SnGeSe2 in Pmn21, Al substituting for Sn, 25% Al by r2SCAN+rVV10 -> net spin magnetic moment per cell 1 μ_B, max. atomic spin moment m$_s$ 0.176 μ_B